DFT results

V_O–2H complex near the Al2O3/4H-SiC(0001) interface, in a-Al2O3 0.8 Å from interface 1, the Si-face 4H-SiC(0001)/a-Al2O3 interface by HISS (remark: one site in one model; a lower structure may be missing; the passivant doesn't stay bonded at the defect; not checked against measurements) → binding energy (positive if bound) relative to 2 free H atoms (Fermi level at the VBM of 4H-SiC) 6.45 eV
OsAl [Pm-3m], Sb migration by the vacancy mechanism, on Os's site, paired with a vacancy of Os by DFT-r2SCAN (remark: not checked against measurements) → impurity–vacancy binding energy (positive if attractive) 0.34 eV
a-InGaZnO (In:Ga:Zn = 1:4:1), Ga atom (bonded to 4 O; 3.21 Å from the defect) at an O vacancy holding two H (charge +2; as one H on metal and a hydroxyl; the missing O was bonded to 1 In, 1 Ga and 1 Zn; nearest metals Ga at 2.0 Å, In at 2.2 Å, Zn at 2.2 Å, Ga at 3.2 Å and Ga at 3.8 Å) by DFT-r2SCAN (remark: not checked against measurements; a learned potential made the glass; without the cell's charged background, about 0.2 eV higher per unit of positive charge; with the core hole its sign may differ) → initial-state gallium 1s core-electron binding energy minus its mean value in the film without defects -0.07 eV, Ga 1s binding energy shift without final-state effects, relative to the same atom in the absence of the defect 0.18 eV
F diffusion toward the bulk at the W(110) surface, initial state: most stable surface site, final state: most stable subsurface site down to 2.15 Å, moving atom: the most weakly adsorbed of 6 F per cell (10.5 nm⁻²), others remain adsorbed by rev-vdW-DF2 + harmonic transition-state theory (remark: not checked against measurements; the saddle leads to a state with another adatom moved) → decimal logarithm of the rate constant k in reciprocal seconds at 200 °C -43.0, decimal logarithm of the rate constant k in reciprocal seconds at 300 °C -33.3, decimal logarithm of the rate constant k in reciprocal seconds at 400 °C -26.5
low-density a-InGaZnO4 model with ρ = 5.24 g·cm⁻³, Ga atom (bonded to 4 O; 3.41 Å from the defect) at an O vacancy holding two H (charge 0; as two H on metals; the missing O was bonded to 1 In, 1 Ga and 1 Zn; nearest metals Ga at 1.7 Å, Zn at 2.0 Å, In at 2.6 Å, Zn at 3.0 Å and In at 3.6 Å) by LAK on r2SCAN geometries (remark: such values missed their lab check; a learned potential made the glass; includes a lasting rearrangement of the glass) → ⁷¹Ga C_Q 21.4 MHz
monoclinic HfO2, Ti–Ca complex (Ti_Hf–Ca_Hf), q = -2 by DFT-r2SCAN → Bader charge of one O atom 4.2 Å from the defect center -1.35 e, Bader charge of one Hf atom 4.2 Å from the defect center 2.62 e
the aqueous cleavage of the Ti-N bond of Ti(OH)3-NHTi(OH)3 (a cluster model of the oxidised surface of a nitride of Ti) by HO2⁻ (keeping its O-O bond), 3 further explicit waters, etchant at 1 mol/L, a path on which the metal first binds the new group by r2SCAN-D4/SMD//B3LYP-D4 (remark: this method missed its lab check; the metal has fewer neighbors than in many solids, so may react far more easily than its film; the metal may hold too few waters; ωB97M-V's barriers on metals are below measured ones; forms with a further bridge, which can be much lower, were left out) → Δ‡G at 25 °C (greatest increase from the reactants or any preceding local minimum) 20.4 kJ mol⁻¹, base-10 logarithm of the per-bond Eyring rate in s⁻¹ at 25 °C and an etchant concentration of 1 mol L⁻¹ 9.2
the aqueous equilibrium [Ge(H3SiO4)(OH)4]⁻ + H4SiO4 ⇌ [Ge(H3SiO4)2(OH)3]⁻ + H2O, ligand, in any protonation state: silicate by LC-ωPBE-D3(BJ)/SMD//B3LYP-D4 with no outer waters (remark: not checked against measurements, and ωB97M-V/SMD's mean absolute error on binding constants is 9.3 log units) → log K at 25 °C 1.4